Simulation summary

Task: estimate the PBE+D3(BJ) result for MgZnTe2 [P3m1].
Answer: electron effective mass m* 0.11 m₀

Q: What does PBEsol give for La3GeI5 [P-1]?
A: The electron effective mass m* is 0.72 m₀.

Q: What does SCAN give for ZrTiO4 (zirconium titanate) [Pc] (remark: doubtful)?
A: The electron effective mass m* is 2.03 m₀.

Q: What does mBJ give for BaSr2Hf3O9 [P-3m1]?
A: The electron effective mass m* is 0.56 m₀.

Task: estimate the mBJ result for Hf2SnSiO8 [Cmm2] (-0.75% biaxial strain in the (010) plane).
Answer: electron effective mass m* 0.58 m₀

Task: estimate the r2SCAN result for Y6ScGaN8 [P2/m] ((001) in-plane biaxial strain of +2.4%) (remark: doubtful).
Answer: electron effective mass m* 0.26 m₀

Q: What does PBE+D3 give for hexagonal lithium zinc antimonide (pressurized to 3 GPa) (remark: doubtful)?
A: The electron effective mass m* is 0.13 m₀.

Q: What does PBEsol give for Sn2Ge3SiN8 [Cm] (-1.2% uniaxial strain along [001])?
A: The electron effective mass m* is 0.18 m₀.